indium(III) nitride (InN) (P6_3mc), (0001) intrinsic stacking fault with ...ABABCACA... stacking, hole concentration 10×10²⁰ cm⁻³
functional: HSE06 on r2SCAN geometries
remark: not checked against measurements; the cell has little or no gap
fault energy per unit area: 97.8 mJ/m²

gallium antimonide (GaSb) (F-43m), (110) antiphase boundary, n = 10×10²⁰ cm⁻³
functional: LDA on r2SCAN geometries
remark: not checked against measurements
fault energy per unit area: 163 mJ/m²

GaAs (F-43m), antiphase boundary on (110), after sliding sideways from the ideal structure, under 3% tensile strain along the plane's normal, counting the work against that constant stress
functional: LDA on r2SCAN geometries
remark: not checked against measurements
fault energy per unit area: 415 mJ/m²

aluminum nitride (AlN) (F-43m), shifted (110) antiphase boundary, after in-plane rigid-body translation from the ideal configuration
functional: PBEsol on r2SCAN geometries
remark: not checked against measurements
fault energy per unit area: 1119 mJ/m²

AlAs (F-43m), coherent twin boundary on (111), a rotation twin, under 3% tensile strain along the plane's normal, counting the work against that constant stress
functional: r²SCAN
remark: not checked against measurements
fault energy per unit area: 7.6 mJ/m²

Rh (Fm-3m), intrinsic stacking fault on (111), under 2% tensile biaxial strain in the plane
functional: PBEsol on r2SCAN geometries
remark: not checked against measurements
fault energy per unit area: 179 mJ/m²

carbon (C) (Fd-3m), 3-layer microtwin on (111), both interfaces combined
functional: HSE06 on r2SCAN geometries
remark: not checked against measurements
fault energy per unit area: 269 mJ/m²

beryllia (BeO) (P6_3mc), intrinsic I_1 fault on the (0001) plane
functional: LDA on r2SCAN geometries
remark: not checked against measurements
fault energy per unit area: 31.0 mJ/m²

Cu3Au (Pm-3m), antiphase boundary on (001), with a shift of 1/2[110]
functional: LDA on r2SCAN geometries
remark: the same calculation in r2SCAN missed its lab check
fault energy per unit area: 46.6 mJ/m²

zinc(II) oxide (ZnO) (P6_3mc), (0001) intrinsic stacking fault with ...ABABCACA... stacking, using a short periodic cell
functional: PBEsol on r2SCAN geometries
remark: the same calculation in r2SCAN missed its lab check on alloys
fault energy per unit area: 53.1 mJ/m²

GaN (P63mc), I2 stacking fault on (0001), under 3% tensile strain along the plane's normal, counting the work against that constant stress
functional: PBEsol on r2SCAN geometries
remark: not checked against measurements
fault energy per unit area: 35.7 mJ/m²

indium(III) arsenide (InAs) (F-43m), coherent (111) twin boundary, rotational twin, 2% biaxial compressive strain in-plane
functional: LDA on r2SCAN geometries
remark: not checked against measurements
fault energy per unit area: 13.0 mJ/m²

germanium (Ge) (Fd-3m), intrinsic SF on (111), in-plane biaxial strain of −2% (negative = compressive)
functional: LDA on r2SCAN geometries
remark: not checked against measurements
fault energy per unit area: 53.5 mJ/m²

aluminum (Al) (Fm-3m), four-layer ABAB-stacked (hexagonal) inclusion on (111), both interfaces combined
functional: PBEsol on r2SCAN geometries
remark: not checked against measurements
fault energy per unit area: 284 mJ/m²

SiC (P63mc), I1 stacking fault on (0001)
functional: PBEsol on r2SCAN geometries
remark: not checked against measurements
fault energy per unit area: -24.6 mJ/m²

indium(III) phosphide (InP) (F-43m), coherent (111) twin boundary, twinned by rotation, not reflection, normal strain −3%, stress held constant and its work counted
functional: r²SCAN
remark: not checked against measurements
fault energy per unit area: 13.5 mJ/m²

boron arsenide (BAs) (F-43m), intrinsic SF on (111), ε_⊥ = +3% (tension positive), energies as enthalpies at the resulting constant normal stress
functional: PBEsol on r2SCAN geometries
remark: not checked against measurements
fault energy per unit area: -3.4 mJ/m²

ruthenium metal (Ru) (Fm-3m), coherent (111) twin boundary
functional: PBEsol on r2SCAN geometries
remark: not checked against measurements
fault energy per unit area: -239 mJ/m²

intrinsic stacking fault (ISF) on the (111) plane of random zincblende Al0.25In0.75As, no solute redistribution
functional: HSE06 on r2SCAN geometries
remark: the same calculation in r2SCAN missed its lab check
SFE: 23.7 mJ/m²

titanium (Ti) (P6_3/mmc), intrinsic I_1 fault on the (0001) plane
functional: PBEsol on r2SCAN geometries
remark: not checked against measurements
fault energy per unit area: 181 mJ/m²

zirconium (Zr) (P6_3/mmc), (0001) intrinsic stacking fault with ...ABABCACA... stacking
functional: LDA on r2SCAN geometries
remark: not checked against measurements
fault energy per unit area: 180 mJ/m²

zinc(II) selenide (ZnSe) (F-43m), coherent (111) twin boundary, rotation twin, p = 2×10²⁰ cm⁻³
functional: PBEsol on r2SCAN geometries
remark: not checked against measurements
fault energy per unit area: 9.6 mJ/m²

Y (P63/mmc), inclusion of four cubically stacked layers on (0001), both faces together
functional: RPBE on r2SCAN geometries
remark: not checked against measurements
fault energy per unit area: 221 mJ/m²

aluminium phosphide (AlP) (F-43m), intrinsic SF on (111)
functional: PBEsol on r2SCAN geometries
fault energy per unit area: 11.4 mJ/m²

CdTe (F-43m), coherent twin boundary on (111), a rotation twin, under 3% tensile strain along the plane's normal, counting the work against that constant stress
functional: LDA on r2SCAN geometries
remark: not checked against measurements
fault energy per unit area: 5.7 mJ/m²

Zn (P63/mmc), I1 stacking fault on (0001)
functional: LDA on r2SCAN geometries
remark: not checked against measurements
fault energy per unit area: 51.8 mJ/m²

I2 basal stacking fault on (0001) in an hcp Ru0.833Ir0.167 random solid solution, no solute redistribution
functional: PBEsol on r2SCAN geometries
remark: the same calculation in r2SCAN missed its lab check
SFE: 573 mJ/m²

indium(III) antimonide (InSb) (F-43m), four-layer ABAB-stacked (hexagonal) inclusion on (111), both interfaces combined
functional: PBEsol on r2SCAN geometries
remark: not checked against measurements
fault energy per unit area: 70.2 mJ/m²

Ni3Ga (Pm-3m), complex stacking fault on (111), with a shift of 1/6[11-2], after sliding sideways from the ideal structure
functional: LDA on r2SCAN geometries
remark: the same calculation in r2SCAN missed its lab check
fault energy per unit area: 133 mJ/m²

hafnium (Hf) (P6_3/mmc), (0001) intrinsic stacking fault with ...ABABCACA... stacking, ε_⊥ = +3% (tension positive), energies as enthalpies at the resulting constant normal stress
functional: r²SCAN
remark: not checked against measurements
fault energy per unit area: 283 mJ/m²

zinc sulphide (ZnS) (F-43m), intrinsic SF on (111), n = 2×10²⁰ cm⁻³
functional: PBEsol on r2SCAN geometries
remark: not checked against measurements
fault energy per unit area: 14.6 mJ/m²

palladium (Pd) (Fm-3m), intrinsic SF on (111), 3% compressive strain normal to the plane, including the work done against the constant normal stress
functional: RPBE on r2SCAN geometries
remark: not checked against measurements
fault energy per unit area: 167 mJ/m²